the lead platinum iridium oxide Pb4PtIr3O13 (R3m) was studied in DFT (r2SCAN), where its net magnetic moment μ equals 0.00 μB per atom.
Within DFT (r2SCAN), B37N35 (P3m1) is found to have a volume of 9.4 Å³ per atom.
He in an interstitial position (He_i) in Rb3W2Si2N8 (P-4m2) was studied in DFT (r2SCAN), where its single-atom helium binding energy in the host equals -0.02 eV, its effective volume of one added helium atom equals 0.1 Å^3 and its change in total magnetization of the cell upon insertion of one He atom equals 0.00 μ_B.
Within r2SCANh, Ca5V3O13 (P63/m) is found to have a calculated minimum direct energy gap of 3.15 eV, a crystal density of 3.22 g/cm^3 and an energy above the lowest-energy combination of other phases of 2 meV per atom.